ScAgTe₂ in R3m by LDA -> theoretical band gap Eg 0.00 eV
NaCuC₂ in P4/mmm, -1% biaxial strain parallel to (110) by r2SCANh -> theoretical band gap Eg 1.72 eV
Ru₂AuGa₄ in I4/mmm by HISS+SOC -> theoretical band gap Eg 0.00 eV
NaHf₂N₃ in P3̄m1 by r2SCAN -> theoretical band gap Eg 2.39 eV